DFT results

[PBEsol] griceite (LiF), neutral F-site vacancy (V(F)), supercell of 54 atoms, under lithium-rich conditions (remark: doubtful: it includes the strain energy of another functional's geometry): energy of formation = 1.1 eV
[r2SCAN] zinc-blende SnGe(110) surface, hydrogen-terminated film, 4.4 Å thick: ionisation energy = 5.1 eV
[LDA] zinc-blende InSb [F4̄3m, cubic], neutral In on the Sb site (In(Sb)), supercell of 32 atoms, under antimony-rich conditions: energy of formation = 1.1 eV
[PBEsol] InGaSe2, sheet: cell length a = 3.861 angstrom, vertical height h between the lowest and highest atoms = 5.094 angstrom
[PBEsol] Ga₄P₂AsSb [I4̄, tetragonal], neutral Sb-site vacancy (V(Sb)), 32-atom supercell (remark: doubtful): net spin magnetization integrated over the cell = 0.399 μ_B, largest atomic spin magnetic moment = 0.048 μ_B
[PET-OMat-S (machine-learned potential)] Cs2TiBrICl4 [I4mm]: volume per atom = 36 Å^3/atom
[r2SCAN] TaNbRu₆ [C2/m, monoclinic], neutral Ta-site vacancy (V(Ta)), 32-atom supercell: near-Fermi-level density of states (DOS, window half-width ≈ 0.4 eV) = 1.079 states/eV per atom
[LAK] Sn3STe2 [P-3m1], neutral Te-on-S antisite, 24-atom cell, from the pure elements (remark: doubtful: it includes the strain energy of another functional's geometry): energy of formation = 0.9 eV